crystal & symmetry & system & functional & density of states within about 0.4 eV of the Fermi level [states/eV per atom] \\
\hline
potassium vanadium antimonide & P6/mmm, hexagonal & In-for-Sb substitution (In_Sb) (3-fold site), 1 in 15 & r²SCAN & 0.549 \\
PtAu4Ag & Cmmm, orthorhombic & - & mBEEF & 0.300 \\